Calculated properties

HISS predicts that an As vacancy with added H near the interface of Al2O3 on cation-terminated In0.5Ga0.5As(001) (interface 1 (cation-terminated upper (001) face of In0.5Ga0.5As under Al2O3), 2.0 Å into In0.5Ga0.5As) (remark: one site in one model; a metastable level in HSE06; the passivant doesn't stay bonded at the defect; includes a wider rearrangement of the stack; the same calculation in HSE06 missed its lab check) has a -1/-2 trap level above the In0.5Ga0.5As valence band edge of 0.75 eV.